First-principles data

hydrogen-terminated Si(001)-2×1 surface with SB steps in the rebonded configuration, reaction Si2H6(g) + H* → Si2H5* + H2(g) (exchange with a surface group; the molecule's Si atom gives one of its own H atoms to the leaving group, and takes the surface's) at a surface Si atom that is rebonded to a step, 4.73 nm² slab cell / HSE06-D3(BJ)//r2SCAN+rVV10 (remark: not checked against measurements) / activation barrier (from the adsorbed state): 2.20 eV / transition-state energy (relative to the separated reactants): 1.64 eV / reverse barrier (from the adsorbed products): 2.20 eV / overall barrier (largest rise from any state to a later one, desorption included): 2.20 eV